First-principles data

## α-cristobalite SiO2(101) surface with 4.9 single silanol groups per nm², C atom (in a molecule with no bond to the surface; bonded to H, O and C) of intact adsorbed MeCHO, at a coverage of 0.61/nm²
r2SCAN on r2SCAN+rVV10 geometries results
remark: at best metastable, as a reacted form is lower
net Bader charge of the carbon atom in the ground state: 0.98 e